- MoF₆(ads) → MoF₅(ads) + F(ads) on MoSi₂(112) (tetragonal, Si termination, Cl precoverage 6.5 nm⁻²), 1.24 nm² of surface per periodic cell: rev-vdW-DF2 (remark: this method missed its lab check on clean surfaces' barriers; the surface itself rearranges; the layer rearranges into a higher form than its reference, and a lower one may exist; may include a further rebuilding of the surface) activation energy (E_a) relative to the adsorbed reactant state 0.20 eV
- alpha-Ga2O3 (R-3c), S on O's site, with the pure elements as reservoirs: DFT-HSE06 (remark: not checked against measurements) midgap formation energy 4.48 eV, ground-state defect charge for E_F − E_V = E_g/2 0.00 e, E_f(q = +5, E_F = E_VBM) -4.72 eV, E_f(q = +4, E_F = E_VBM) -3.29 eV, E_f(q = 0, E_F = E_VBM) 4.48 eV
- aniline adsorbed on AlN(0001), with OH on three in four of the top Al atoms and H2O on the rest, coverage 1.00 per nm², intact: r2SCAN+rVV10 (remark: not checked against measurements; the slab has an unscreened polarization field; the surface is metastable, as it has a lower form) adsorption energy E_ads (negative = exothermic) -0.71 eV
- reaction Ru(PhEt)(chd)* → Ru(PhEt)* + chd* on Ru(0001) precovered with 0.6 PhEt per nm², 1.59 nm² cell, PhEt: ethylbenzene, chd: 1,3-cyclohexadiene: harmonic transition-state theory on r2SCAN+rVV10//rev-vdW-DF2 (remark: the same calculation in rev-vdW-DF2 missed its lab check on clean surfaces' barriers; the barrier may be too high, as the path starts above the reactants' lowest state; may be too fast, as any rise to the separated fragments isn't counted; further bonds break past the saddle) log10 of the forward rate constant in s⁻¹ at 200 °C -28.8, log10 of the forward rate constant in s⁻¹ at 300 °C -21.2, log10 of the forward rate constant in s⁻¹ at 400 °C -15.8, log10 of the reactive sticking coefficient at 300 °C, neglecting site blocking by the layer -20.7
- a-InZnO (In:Zn = 2:1), O atom (bonded to 2 In and 2 Zn; 2.97 Å from the defect) at an O vacancy holding two H (charge 0; as two H on metals; the missing O was bonded to 1 In and 2 Zn; nearest metals Zn at 2.0 Å, In at 2.1 Å, Zn at 2.3 Å, In at 3.4 Å and In at 3.4 Å): DFT-r2SCAN (remark: such values missed their lab check; a learned potential made the glass) ¹⁷O C_Q 3.75 MHz, quadrupolar asymmetry parameter η_Q 0.64
- aqueous [Hg(C3H3O4)(H2O)4]⁺, distorted trigonal bipyramidal, singlet, ligand bound by 1 carboxyl O, protonated at carboxyl O; ligand, in any protonation state: malonate: ωB97M-V/SMD//B3LYP-D4 with no outer waters q_IAO(Hg) 1.48 e, malonate group charge from IAO analysis -0.73 e, mean q_IAO per H₂O ligand 0.06 e, most positive IAO partial charge among the hydrogen atoms 0.437 e
- SiC (P6₃mc), Mo_Si at the Si core of the basal-plane 30° Shockley partial dislocation, 4H polytype, Burgers vector 1/3⟨1-100⟩, line along ⟨11-20⟩, glide plane (0001), core structure: glide set, with its core atoms paired along the line, one defect per 12.3 Å of line: dielectric-dependent r2SCAN hybrid on r2SCAN geometries (remark: the same calculation in r2SCAN missed its lab check in Si) binding energy to the dislocation in charge state 0 (positive = attractive) 0.72 eV
- gas-phase reaction Al(C₂H₅)Cl₂ + HCl → AlCl₃ + C₂H₆: ωB97M-V//ωB97X-D3(BJ) (remark: this method missed its lab check on activation energies) Δ‡H at 298 K (singlet PES, referenced to separated reactants) 10.5 kJ mol⁻¹
- Ru2Al3 (I4/mmm), Os2Al3-type structure, in tension along [110], other stresses relaxed: DFT-r2SCAN (remark: past the first instability in r2SCAN) volume change at 10% tensile strain 6.1 %, volume change at 12.5% tensile strain 7.8 %, volume change at 15% tensile strain 9.7 %, volume change at 17.5% tensile strain 11.5 %, volume change at 20% tensile strain 13.4 %, volume change at 22.5% tensile strain 15.4 %
- gaseous AcOH, name: acetic acid: binary-encounter-Bethe (BEB) theory on G0W0 levels//ωB97X-D3(BJ) (remark: not checked against measurements) rate coefficient for ionization by electron impact (Maxwell–Boltzmann distribution, k_BT_e = 2 eV) 7.4e-17 m³/s, rate coefficient for ionization by electron impact (Maxwell–Boltzmann distribution, k_BT_e = 3 eV) 8.2e-16 m³/s, rate coefficient for ionization by electron impact (Maxwell–Boltzmann distribution, k_BT_e = 5 eV) 6.9e-15 m³/s, rate coefficient for ionization by electron impact (Maxwell–Boltzmann distribution, k_BT_e = 10 eV) 4.4e-14 m³/s
- amorphous In-Ga-Zn-O (In:Ga:Zn = 4:1:1), nearest metal to an H on metal at interstitial H (charge -1): r2SCAN ΔSCF (remark: not checked against measurements; a learned potential made the glass; without the cell's charged background, about 0.2 eV higher per unit of positive charge; some sites include a lasting rearrangement of the glass; most sites probably have a lower form) mean Zn 2p core-level binding-energy shift over 10 Zn sites (relative to the Zn mean in the defect-free film) 0.03 eV, minimum Zn 2p core-level binding-energy shift over 10 Zn sites (relative to the Zn mean in the defect-free film) -0.26 eV, XPS binding-energy shift of Zn 2p from the zinc average in the defect-free film (highest value among 10 sites where the probed atom is Zn) 0.35 eV, site-averaged zinc 2p core-electron binding energy shift (ΔCEBE) for the 7 sites bonded to 3 oxygen and 1 hydrogen atoms, relative to the zinc mean in the defect-free film -0.04 eV, site-averaged zinc 2p core-electron binding energy shift (ΔCEBE) for the 3 sites bonded to 4 oxygen and 1 hydrogen atoms, relative to the zinc mean in the defect-free film 0.18 eV
- (2×1)-reconstructed Ge(100) with one H on every dimer atom after H→Cl exchange of 1.6 per nm², simulation cell with a 1.28 nm² cross-section parallel to the surface: r2SCAN+rVV10 number of cleaved back bonds in the supercell 0
- a-InGaO (In:Ga = 1:5), Ga atom (bonded to 4 O at 1.81 to 1.88 Å), quenched sample no. 7, free of defects: LAK on r2SCAN geometries (remark: such values missed their lab check; a learned potential made the glass; the sign means little, as η is near 1) ⁷¹Ga quadrupolar coupling constant C_Q -16.9 MHz
- (101) surface of α-cristobalite SiO₂ with 4.9 Q³ silanols per nm², reaction Sn-O-H* + SiH3(NiPr2) → Sn-O-SiH3* + HNiPr2 (next cycle's ligand exchange; following O-H* + SnCl4 → O-SnCl3* + HCl and then O-SnCl3* + H2O → O-SnCl2(OH)* + HCl and then O-SnCl2(OH)* + H2O → O-SnCl(OH)2* + HCl and then O-SnCl(OH)2* + H2O → O-Sn(OH)3* + HCl; the grafted Sn is bonded to one O and one OH of the surface), calculated in a cell of 1.63 square nanometers: r2SCAN+rVV10 (remark: this method missed its lab check on barriers; a barrierless path may exist; other bonds change too; the starting surface has a lower form) activation barrier for the reverse reaction, starting from the adsorbed products 1.35 eV, effective activation barrier E_eff (maximum height of any state above any preceding state, desorption included) 0.87 eV
- gaseous Mo(CO)5(NMe3), name: pentacarbonyl(trimethylamine)molybdenum: binary-encounter-Bethe (BEB) theory on G0W0 levels//ωB97X-D3(BJ) (remark: not checked against measurements) maximum total electron-impact ionization cross section 33.0 Å², electron ionization (EI) cross-section peak energy 82 eV
- additional Cl atom in a-TiSi, single supercell, highest TS on the easiest percolation path, d(Ti) = 2.18, 2.24, 2.35 Å, w/o ZPE: RPBE on rescaled r2SCAN geometries (remark: not checked against measurements; one hop may have a higher saddle; for H in metallic glasses such barriers are mostly above the measured ones; a learned potential made the glass) energy barrier to permeation per permeating atom measured from gas-phase Cl₂ 2.63 eV
- the reaction Rh(EtCp)(chd)* → Rh(cyclo[C(CHCH3)CHCHCHCH])(chd)* + H* on Rh(211) precovered with 1.1 (EtCp) per nm², 1.78 nm² cell, chd: 1,3-cyclohexadiene: harmonic transition-state theory on r2SCAN+rVV10//rev-vdW-DF2 (remark: the same calculation in rev-vdW-DF2 missed its lab check on clean surfaces' barriers; an adsorbate's ring lies on the surface, and has nearly left its metal; DFT didn't follow the whole path; the slab's lower magnetic state isn't used; may be too fast, as any rise to the separated fragments isn't counted) log10 of the forward rate constant in s⁻¹ at 200 °C 7.8, log10 of the forward rate constant in s⁻¹ at 300 °C 8.8, log10 of the forward rate constant in s⁻¹ at 400 °C 9.5
- ZnGaInO₄ (P2/m), nitrogen in an interstitial position, Ga and Zn ordered in rows, charge 0, spin 1/2, about Cs symmetry, nucleus: In with 6 O at 2.11 to 2.26 Å, 2.93 Å from the atom with the most spin, mean of 2 alike: DFT-HSE06 (remark: the isotropic part lacks core polarization) A(¹¹⁵In) principal value (smallest in magnitude) 118 MHz, A(¹¹⁵In) principal value (second largest in magnitude) 120 MHz, ¹¹⁵In HFC tensor principal value of greatest magnitude 143 MHz
- W(110), with half a layer of O in threefold hollows (2×1), surface W atom (bonded to O and 10 W, and to Cl of the adsorbate; 1.1 Å below the adsorbate-free surface's top heavy atom; one of 4 alike) beside the adsorbed product of the step TiCl4 → TiCl3* + Cl*, coverage 0.88 per nm²: RPBE ΔSCF on r2SCAN+rVV10 geometries (remark: its lab check passed, but had no case like this; the product may have lower forms) W 4f7/2 core-level binding energy relative to E_F (calibrated against one experimental peak) 31.51 eV, ΔBE(W 4f7/2) vs. the substrate peak 0.12 eV
- decomposition of surface-bound CHCCCHCHO to surface-bound CHCCCHCO and hydrogen adatom on Ir(100): optB88-vdW//rev-vdW-DF2 (remark: not checked against measurements) energy of reaction with all species adsorbed separately -0.27 eV
- Si, tantalum in an interstitial position, defect charge +2, spin moment 3 μ_B, concentration 1·10²⁰ cm⁻³, RTA solution at T = 300 K, neglecting scattering by free electrons and holes: PBEsol (partly with r2SCAN force constants) + T-matrix and Boltzmann transport (remark: the same calculation in r2SCAN missed its lab check on dopants that give free carriers; leaves out scattering by the defect's spin or reorientation) phonon frequency at 50% cumulative lattice thermal conductivity 1.1 THz, phonon mean free path (MFP) at which cumulative κ reaches 50% of the total 840 nm
- MgZnO₂:In (space group Pmc2₁) with In substituting 6.25% of Mg, [In_Mg] = 1.3×10²¹ cm⁻³, neutral dopants arranged periodically in an ordered alloy, fixed undoped r2SCAN cell, without spin-orbit interaction: TASK on r2SCAN geometries (remark: the same calculation in HSE06 missed its lab check) a-axis optical mass m*_opt (undoped host, rigid bands, same electron concentration) 0.502 m_e, optical mass for E ∥ b in the rigid-band model of the undoped crystal at matched electron density 0.531 m_e, m*_opt ∥ c (undoped host, rigid bands, same n) 0.513 m_e
- a-GaZnO (Ga:Zn = 5:1), O atom (bonded to 2 Ga and 1 Zn; 2.80 Å from the defect) at an O vacancy holding one H (charge +1; as H on metal; the missing O was bonded to 3 Ga; nearest metals Ga at 1.7 Å, Ga at 1.8 Å, Ga at 2.6 Å, Ga at 3.3 Å and Ga at 3.4 Å): HSE06 on r2SCAN geometries (remark: such values missed their lab check; a learned potential made the glass; includes a lasting rearrangement of the glass) ¹⁷O C_Q 5.92 MHz
- solid FeCl₂ (C2/m), etch reaction FeCl2(s) + 2 HI(g) → FeI2(g) + 2 HCl(g): rev-vdW-DF2//r2SCAN+rVV10 (remark: only r2SCAN+rVV10 has a lab check's verdict) overall energy of reaction per atom etched 1.69 eV